## MoGaGe [P6₁22]
r2SCAN meta-GGA results
remark: +2.86 eV on another face
E_ads(C) − E_ads(O) (r2SCAN): 3.44 eV